Within LDA on r2SCAN geometries, the (111) CTB in BN [#216] (rotational twin, 3% compressive strain normal to the plane, including the work against the corresponding constant stress) (remark: not checked against measurements) is found to have a fault energy per unit area of 151 mJ/m². Within LDA on r2SCAN geometries, the (111) intrinsic stacking fault in InAs (indium arsenide) [#216] (hole concentration 10×10²⁰ cm⁻³) (remark: not checked against measurements) is found to have a fault energy per unit area of 34.5 mJ/m². Within LDA on r2SCAN geometries, the (111) intrinsic stacking fault in Al [#225] is found to have a fault energy per unit area of 135 mJ/m². Within PBEsol on r2SCAN geometries, the (0001) I1 intrinsic stacking fault in ZnS (zinc sulfide) [#186] (remark: not checked against measurements) is found to have a fault energy per unit area of -7.3 mJ/m².